r²SCAN run on Ru substituting for Cu at the Σ5 (310)[001] symmetric tilt grain boundary in θ-CuAl2, areal solute density 1/0.91 nm⁻² (remark: not checked against measurements) finished: Rice-Wang change in work of separation per solute atom, solute at its most stable site on either fracture surface (negative if embrittling) = 0.06 eV, work of separation with solute minus that without, per area (solute at the most stable site of either fracture surface) = 0.01 J m-2, segregation energy at the free surface for the solute in its preferred site on either fracture surface, zero at a substitutional site in bulk CuAl2 (negative = segregates) = 0.05 eV
r2SCAN+rVV10 run on bare (110) face of tungsten, reaction HfCp(NMe2)3 → Hf(C5H5)(NMe2)2* + NMe2* (HfCp(NMe2)3 = (cyclopentadienyl)tris(dimethylamido)hafnium) at a full inhibitor layer of diethyl sulfide (bound by Et2S → C2H5S* + C2H5*; 2.7 per nm²), 1.48 nm² supercell (remark: not checked against measurements; a product has no bond to the surface, and might desorb; the inhibitors move aside, over an unknown barrier) finished: reaction energy from the separated reactants to the adsorbed products = 1.18 eV
rev-vdW-DF2 run on Ta(NH2)I2 adsorbed on (10-11)-oriented ε-TaN terminated by nitrogen atoms (remark: some starts fell apart, so it may be short-lived) finished: smallest bond length between Ta of the adsorbate and N of the surface = 2.15 Å, nearest-neighbour distance from adsorbate Ta to surface Ta = 2.75 Å, smallest bond length between I of the adsorbate and Ta of the surface = 2.91 Å, smallest bond length between N of the adsorbate and Ta of the surface = 2.19 Å, longest Ta–I bond in the adsorbed species = 2.78 Å, Ta–N bond length in the adsorbate = 2.19 Å
rev-vdW-DF2 run on the reaction CO2* → CO* + O* on Ru(10-15) finished: O-C separation at the saddle point for the dissociating bond = 1.83 Å, imaginary frequency of the transition state (magnitude, rigid slab) = 461 cm⁻¹, net atomic Bader charges summed over the adsorbate in the transition state = -1.21 e, ZPE(TS) − ZPE(reactant state) = -0.06 eV
rev-vdW-DF2 run on N2 on N-precovered Rh(111) (6.0 N/nm²), surface cell area 1.01 nm² (remark: the layer has a lower arrangement that the search missed) finished: smallest bond length between N of the adsorbate and Rh of the surface = 1.96 Å, N-N bond length of the adsorbed species = 1.11 Å
ωB97M-V//r2SCAN+rVV10 with a CCSD(T) cluster correction run on Si(001)-(2×1):H with non-rebonded SB steps, reaction Ge2H6(g) + H* → GeH3* + GeH4(g) (exchange with a surface group; the molecule's Ge atom gives one of its own H atoms to the leaving group, and takes the surface's) at a surface Si atom at a step's edge, 4.73 nm² surface cell (remark: not checked against measurements) finished: E_a (relative to the adsorbed state) = 1.71 eV, saddle-point energy relative to the separated reactants = 1.28 eV, reverse activation energy from the adsorbed products = 1.61 eV, overall reaction barrier, maximum energy rise from any state to a subsequent state, including product desorption = 1.71 eV
rev-vdW-DF2 run on fluorine adatom layer on the silicon-terminated NiSi2(111) surface, surface cell area 1.15 nm² (remark: not checked against measurements) finished: ΔE_f per adsorbate at 0.9 nm^-2 vs. F2(g), mean = -4.23 eV, ΔE_f per adsorbate at 2.6 nm^-2 vs. F2(g), mean = -4.22 eV, ΔE_f per adsorbate at 5.2 nm^-2 vs. F2(g), mean = -4.09 eV, ΔE_f per adsorbate at 7.8 nm^-2 vs. F2(g), mean = -4.01 eV
HSE06 (partly with r2SCAN force constants) + T-matrix and Boltzmann transport run on corundum (Al2O3), As_Al defect, defect charge q = 0, n_def = 1 × 10^20 cm^-3, orientation-averaged (remark: the same calculation in r2SCAN missed its lab check) finished: relative reduction in κ_ph (300 K) = 25 %, increase in inverse thermal conductivity at 300 K = 8.9 m K/kW
r2SCAN+rVV10//rev-vdW-DF2 run on Si-terminated CoSi2(111) with an adlayer of OH, surface cell area 1.12 nm² (remark: not checked against measurements; the surface itself rearranges) finished: average formation energy per adsorbed species at 13.5 per square nanometre, relative to H2O and H2 in the gas phase = -1.20 eV
r²SCAN run on 4H-SiC [P63mc], B on Si's site next to interstitial C, 4H polytype, charge 0, Cs symmetry, local vibrational mode: the 3rd highest of 5 finished: mode kinetic energy fraction on the defect C = 0.53, fraction of the mode's kinetic energy on one C atom 1.52 Å from the defect C (larger fraction of 2 such atoms) = 0.23, mode KE fraction on a C neighbor at 1.52 Å from the defect C (lower value of 2 such neighbors) = 0.22, angle between the c axis and the displacement of the defect C atom = 35 °
r2SCAN ΔSCF on r2SCAN+rVV10 geometries run on bare β-Si3N4 (0001) surface, O atom (in O2; bonded to O, and to N of the surface) of reacted O3 (split into O (on Si) and O2 (on N and Si)), adsorbate coverage of 0.67 per nm² (remark: its lab check passed, but had no case like this; the surface is metastable, as it has a lower form; other products may be lower; less sure, as electrons probably drifted into a level that the hole pulls down) finished: O 1s core-electron binding energy (CEBE) from the adsorbate-free substrate's vacuum level on a scale anchored to one measured line = 538.72 eV
r2SCAN+rVV10 run on CH3F on an initially clean (100) surface of TiN, molecularly adsorbed at 0.86 per nm² (remark: the program warned about an electronic state) finished: shortest F_ads–Ti_surf bond distance = 2.33 Å, largest adsorption-induced change in C-F bond length = 0.025 Å, largest adsorption-induced change in C-H bond length = -0.003 Å
B3LYP-D4/C-PCM run on second transition state in the aqueous cleavage of the Si-N bond of Si(SiH3)(NH2)2-NHSiH3 (a cluster model of silicon-rich nitride) by HF with H3O⁺, 3 further explicit waters, etchant at 1 mol/L, its parts already together, associative path; at this point: Si-O forms finished: Si–N_LG distance (LG: leaving group) = 1.743 Å, imaginary frequency magnitude = 106 cm⁻¹, incipient Si–O bond length = 2.360 Å, forming bond–leaving group bond angle = 85 °
harmonic transition-state theory on RPBE//rev-vdW-DF2 run on the reaction Ni(Me-amd)2* + H* → Ni(Me-amd)* + HMe-amd* on Ni/Si-terminated NiSi(111), HMe-amd: N,N'-dimethylacetamidine, Me-amd: N,N'-dimethylacetamidinate finished: log10 of the forward reaction rate per site in s⁻¹ at unit coverages and 200 °C = -1.6, log10 of the forward reaction rate per site in s⁻¹ at unit coverages and 300 °C = 1.1, log10 of the forward reaction rate per site in s⁻¹ at unit coverages and 400 °C = 3.1, 300 °C reverse rate constant per site at unit coverages, log10(k/s⁻¹) = -7.9
HISS + one-dimensional multiphonon theory with HSE06 coupling run on InGaZnO4 [P2/m], V_In defect, ordered cation arrangement, at the In site with 6 O nearest neighbours, mean distance 2.19 Å, net magnetization 2 μB in charge state -1 and 1 μB in charge state -2 (remark: one charge is never the lowest (negative U); from an extrapolated curve; near or past the s-wave limit, so it only shows fast capture; such values missed their lab check badly, and real capture can be far faster) finished: direct multiphonon hole capture cross-section at 300 K, charge state -2 = 1.7e-14 cm²
a mean-field microkinetic model on optB88-vdW//rev-vdW-DF2 (worse than guessing on published processes) run on thermal ALD of Ir on Ir(111) from Ir(C2H4)2Cp, then O3, doses: 10 Pa for 2 s then 100 Pa for 10 s, with 5 s purges (remark: this model missed its lab check; the model has no sink for the precursor's carbon, so any that stays limits growth; saturation is unsure, as dense layers rebuild the surface; self-limited growth; the outcome rests on a by-product's vapour pressure, which is very unsure) finished: net Ir GPC at 400 °C = 0.70 atoms/nm²
harmonic transition-state theory on r2SCAN+rVV10//rev-vdW-DF2 run on splitting of adsorbed TiF into titanium and fluorine adatoms on the aluminum-terminated (110) face of gamma-phase TiAl (remark: the same calculation in rev-vdW-DF2 missed its lab check on barriers; the energy of spin polarization is rev-vdW-DF2's; the slab's lower magnetic state isn't used) finished: 200 °C forward rate constant, log10(k/s⁻¹) = -0.5, 300 °C forward rate constant, log10(k/s⁻¹) = 1.7, 400 °C forward rate constant, log10(k/s⁻¹) = 3.3, 300 °C reverse rate constant per site at unit coverages, log10(k/s⁻¹) = 10.0
PBEsol on r2SCAN geometries run on Mo on Ta's site in amorphous Ta4N5, mean over sites (remark: not checked against measurements; a learned potential made the glass; sites were chosen for an easy hop of the host's atom) finished: E_b(solute–V_Ta), neighbouring pair, positive for attraction = -0.31 eV
r2SCAN on r2SCAN+rVV10 geometries run on adsorbate-free Cu (111) facet, intact adsorbed H2O2, adsorbate coverage of 1.14 per nm² (remark: at best metastable, as a reacted form is lower) finished: post-adsorption work function φ = 4.89 eV
HSE06 run on wurtzite AlN [P6_3mc], V_N-Si_Al associate, lowest-energy configuration for each charge state (remark: not checked against measurements) finished: relaxation volume at charge +1, Fermi level at the top of the valence band = -2.5 Å³, ΔV_rel (q = +1, E_F = E_C) = 4.5 Å³, change in formation energy per unit tensile biaxial strain in the (001) plane for charge state +1 with the Fermi level at the valence band maximum = 124 meV/%, lowest slope of formation energy vs. tensile strain among defect orientations, uniaxial stress along [100], charge +1, Fermi level at the valence band maximum = 16 meV/%, upper limit over orientations of the formation energy vs. tensile strain slope, uniaxial stress along [100], charge +1, Fermi energy at the valence band edge = 101 meV/%
DD-PBE0 run on interstitial N2 molecule in amorphous In-Ga-Zn oxide (In:Ga:Zn = 1:1:4), adjacent to a void, where the charge 0 state is an N2 molecule with one N bound to Zn (2.44 Å) and one bound to no metal, Fermi energy at the conduction band edge, relative to gaseous N2 (remark: a learned potential made the glass; not checked against measurements; without dispersion; one site in one model) finished: E^f (q = 0) = 1.70 eV
rev-vdW-DF2//r2SCAN+rVV10 run on WF6 adsorbed on hydroxylated wurtzite ZnO(10-10), with 3.0 terminal OH, 3.0 bridging OH and 3.0 H2O per nm², coverage 0.75 per nm², intact (remark: not checked against measurements; a bond of the surface opens) finished: E_slab+ads − E_slab − E_ads,free = -1.26 eV
r2SCAN+rVV10 run on α-cristobalite SiO2(101) slab bearing 4.9 single silanols (≡Si-OH) per square nanometer of surface, band of the bend of OH bonded to Hf (mixed with the torsion of OH bonded to Si; Hf-O stretch of OH bonded to Hf; one mode per cell) at the reacting site after the step Hf-O-H* + ZrCl4 → Hf-O-ZrCl3* + HCl (earlier: HfCl4 binds at O-H and loses Cl as HCl, then H2O replaces the grafted group's Cl with OH, releasing HCl (three times)), cell area 1.6 nm² (remark: the product may have lower forms) finished: fraction of the band's vibrational character from the assigned motion = 59 %
r2SCAN-D4//ωB97X-D3(BJ) run on the gas-phase dissociative ionization e⁻ + Cd(OH)2 → Cd(OH)⁺ + OH + 2 e⁻ (remark: not checked against measurements) finished: E_th (thermochemical, 0 K) = 11.83 eV